{"formula": "InGa5Te6", "case": "sheet", "xc": "PBE0@PBE", "conduction band minimum below the vacuum level [eV]": 2.98}
{"formula": "ZrSn2S6", "case": "sheet, +1% biaxial strain in its plane", "xc": "PBE", "conduction band minimum below the vacuum level [eV]": 5.78}